First-principles data

* MgZnAl2 in Cmcm: DFT (r2SCAN) energy of formation -0.03 eV per atom
* CoAgBa₂N₂ in Pmmm, orthorhombic: Boltzmann equation in r²SCAN (remark: without scattering by electrons or spins) ratio of the best direction's lattice thermal conductivity to the worst's at 300 K by the Boltzmann equation in r2SCAN 6.30, lattice thermal conductivity in its worst direction at 300 K by the Boltzmann equation in r2SCAN 2.13 W/(m K), mean lattice thermal conductivity at 300 K by the Boltzmann equation in r2SCAN 6.73 W/(m K)
* VLi₃S₄ in P4̄3m, cubic: Boltzmann equation in r²SCAN share of the lattice thermal conductivity that is tunnelling between modes at 300 K by the Boltzmann equation in r2SCAN 6.57 %, ratio of the best direction's lattice thermal conductivity to the worst's at 300 K by the Boltzmann equation in r2SCAN 1.00, lattice thermal conductivity in its worst direction at 300 K by the Boltzmann equation in r2SCAN 2.53 W/(m K), mean width of the phonons, as a share of their frequency, at 300 K by the Boltzmann equation in r2SCAN 4.37 %, mean lattice thermal conductivity in r2SCAN at 300 K 2.53 W/(m K)
* Co₃Sc₂Si in P6₃/mmc, hexagonal: DFT (r2SCAN) net moment 0.00 μB per atom
* lead hexaselenohypodiphosphate in P2₁/c, monoclinic: r²SCAN+rVV10 net moment 0.00 μB per atom
* Ti2GaN in P63/mmc, (10-10) surface: DFT (r2SCAN) work function 3.88 eV
* Cd5TeS4 in I-4: r²SCAN with independent particles and HSE06's gap spread of the onset of absorption between polarisations 0.06 eV, electronic permittivity by independent particles 5.71, limiting solar efficiency of a film 500 nm thick 21.9 %, absorption coefficient at 589 nm 2.54 per μm
* inverse spinel nickel ferrite in P4₁22, tetragonal, temperature: 300: Boltzmann equation in the hybrid HSE06 (remark: without scattering by spins) mean lattice thermal conductivity in HSE06 at 300 K 25.1 W/(m K), lattice thermal conductivity in its worst direction at 300 K by the Boltzmann equation in HSE06 24.50 W/(m K), ratio of the best direction's lattice thermal conductivity to the worst's at 300 K by the Boltzmann equation in HSE06 1.07 [experiment: NiFe2O4 (inverse spinel, Fd-3m): thermal conductivity = 3.8 W/(m K) (298 K, approximate value)]
* CdZr₃O in Cmcm, orthorhombic: phonons alone in r²SCAN, at 300 K mean free path of electrons at 300 K in r2SCAN, with any correction for spin-orbit coupling 3.6 nm, phonon-limited resistivity at 300 K 51.82 μΩ cm
* Co₂TaB₂(1 1 6) surface in I4/mmm, tetragonal, spin polarization neglected: DFT (r2SCAN) surface energy 3.29 J/m²
* Hf₆ScN in C2/c, monoclinic: DFT (r2SCAN) ratio of the second-greatest to the greatest of the three principal plasma energies 0.75, share of sunlight that a flat surface absorbs 46 %, transmittance of daylight through a film 10 nm thick 22 %, plasmonic quality −ε1/ε2 at 633 nm 0.00, reflectance at 633 nm 52 %, contrast of the reflectance between polarisations at 633 nm 2 points
* In₄RhCa in Pmma, orthorhombic: DFT (r2SCAN) volume 23.0 Å³ per atom
* Ba3Sb2O in Pbam: DFT (r2SCAN) density 5.43 g/cm³, energy above competing phases -22 meV/atom, cohesive energy 4.10 eV/atom
* PdS₂Cl₆(1 1̄ 0) surface in P1̄, triclinic: r²SCAN+rVV10 surface energy 0.16 J/m²
* Cd₂Au₃K in Cmcm, orthorhombic: DFT (r2SCAN) energy of formation -0.29 eV per atom
* defect chalcopyrite zinc gallium telluride in I4̄, tetragonal: DD-r²SCANH with spin-orbit coupling excess of the least direct gap over the band gap by DD-r2SCANH 0.08 eV